DFT results

| crystal | space group | case | functional | remark | result |
|---|---|---|---|---|---|
| V_O near the SiO2/Si(001) interface, model 3 | - | 5.7 Å into the amorphous SiO2 from interface 1, total charge 0, reaction: Si-Si + NH3 → Si-NH2 + H-Si | r²SCAN + transition-state theory with a kT/h prefactor | one path at one site in one model; an end point may not be fully relaxed; may include a change elsewhere in the stack; more than one step, with one saddle converged; not checked against measurements | log10 kr (s⁻¹, ZPE-corrected, T = 125 °C) -16.5; log10 kr (s⁻¹, ZPE-corrected, T = 400 °C) -4.2 |
| Mo | Im-3m | freestanding (111) thin film (t = 1.18 nm), 13 atomic layers, with 5.8 Cl atoms/nm² adsorbed in an ordered layer on the top face, 300 K, current along [10-1] | PBEsol on rescaled r²SCAN geometries | not checked against measurements | ballistic conductance per unit width at E − EF = -0.2 eV 6.69 G₀/nm; ballistic conductance per unit width at E − EF = -0.1 eV 6.29 G₀/nm; ballistic conductance per unit width at E − EF = +0.1 eV 7.57 G₀/nm; ballistic conductance per unit width at E − EF = +0.2 eV 5.01 G₀/nm |
| cubic BAs | F-43m | Be_B–Si_B center, in its lowest form at each charge | DD-r²SCAN | not checked against measurements | relaxation volume in charge state 0 19.1 Å3; min. slope of formation energy vs. (001) biaxial tensile strain across orientational variants of the defect, charge 0 -270 meV/%; largest (most positive or least negative) strain derivative of the formation energy among defect orientations, (001) biaxial tension, q = 0 -257 meV/%; strain derivative of the defect formation energy for uniaxial stress along [110] (tensile strain positive), charge state 0, minimum over defect orientations -133 meV/%; highest slope of formation energy vs. tensile strain among defect orientations, uniaxial stress along [110], charge 0 -120 meV/% |
| sapphire (Al2O3) | - | Ga_Al–La_Al center, charge -1, spin 1/2, about C1 symmetry, nucleus: O with 2 Al at 1.79 to 1.90 Å, 1 Ga at 2.12 Å and 1 La at 2.13 Å, 2.12 Å from the atom with the most spin | HSE06 | this charge is never the stable one | ¹⁷O A_iso -40.3 MHz; anisotropic part b of the ¹⁷O hyperfine interaction (A∥ = a_iso + 2b) -6.85 MHz; ¹⁷O nuclear quadrupole coupling e²Qq/h 3.72 MHz; EFG asymmetry (Vxx − Vyy)/Vzz 0.66; local spin population from Voronoi analysis 0.046 electrons; site-projected net spin of s character (PAW sphere) 0.004 electrons |
| MgO | - | B_Mg–Sc_Mg center, charge +2, Cs symmetry, local vibrational mode: the 2nd highest of 4 | r2SCAN | its lab check passed, but had no case like this | change in harmonic wavenumber when the defect's boron-11 atom is replaced by boron-10 41.6 cm⁻¹; Δω_harm (¹⁶O → ¹⁸O at an O site 1.41 Å from the defect B) -8.5 cm⁻¹ |
| Ru(0001) with a terrace I coverage of 1.0 nm⁻² | - | etch step *RuI + *I → RuI2(g) (the Ru is an adatom, and takes I from the terrace), 1.01 nm² cell | RPBE//r²SCAN+rVV10 | not checked against measurements; its electronic state is in doubt; the initial surface has a lower form | reaction barrier 0.04 eV |
| GaSb | - | Ga_Sb–H_i center, charge -1 | r2SCAN | such values missed their lab check, which had only other elements; one k-point can split like atoms by about 0.3 eV | ΔEB(Ga 2p) w.r.t. perfect bulk (initial-state approx., 1 atom, 0.9 Å from defect center) -1.36 eV; ΔEB(Ga 2p) w.r.t. perfect bulk (initial-state approx., 1 atom, 2.5 Å from defect center) -0.35 eV; Ga 2p ΔBE (initial state, defective minus perfect crystal, 3-atom average at 2.7 Å from the defect center) -0.72 eV; Sb 3d ΔBE (initial state, defective minus perfect crystal, 3-atom average at 4.0 Å from the defect center) -0.13 eV; Sb 3d ΔBE (initial state, defective minus perfect crystal, 2-atom average at 4.3 Å from the defect center) -0.24 eV; Sb 3d ΔBE (initial state, defective minus perfect crystal, 2-atom average at 4.4 Å from the defect center) -0.24 eV |
| F⁻-induced Si–N bond scission in the SiCN model cluster SiF3-NHSi(CH3)3 in water | - | 3 further explicit waters, etchant at 1 mol/L, associative path | r²SCAN-D4/SMD//B3LYP-D4 | this method missed its lab check; the change with temperature is unreliable; ωB97M-V's Si-N barriers are far below those from measured etch rates | decadic logarithm of the Eyring–Polanyi rate per bond in s⁻¹ at 80 °C with etchant at 1 mol dm⁻³ 7.3 |
| cation-codoped polar orthorhombic ZrO2 containing Ca (6.25% of cation sites) and Ta (12.5% of cation sites) | - | stress-free, one quasi-random Zr26Ta4Ca2O64 cell, single domain, axis 1 the long one and 3 along the polarization as counted from fluorite | LDA | not checked against measurements | elastic modulus C44 81 GPa; elastic modulus C55 85 GPa; elastic modulus C66 119 GPa |
| bare In0.5Ga0.5As (110) substrate | - | C atom (bonded to 3 F and C; one of 2 alike) of intact adsorbed hexafluoroacetylacetone (enol), coverage 0.69 per nm² | r²SCAN on r²SCAN+rVV10 geometries | the alloy is an ordered stand-in | ground-state Bader charge of C 1.85 e; spread of the C 1s initial-state shifts across like atoms (highest minus lowest) 0.18 eV |
| TiAlN2 | I4_1/amd | He_i, most stable site, He next to 2 Ti and 4 N and 2 Al | r2SCAN | rough, from a coarse k-mesh | relaxation volume 6.0 Å3 |
| reaction Al(C2H5)2(EtCp)* → Al(C2H5)2* + (EtCp)* on Al-terminated Ni2Al3(10-11) | - | - | r²SCAN+rVV10//rev-vdW-DF2 | the same calculation in rev-vdW-DF2 missed its lab check; an adsorbate's ring lies on the surface, and has nearly left its metal | activation energy from the adsorbed reactant 0.04 eV |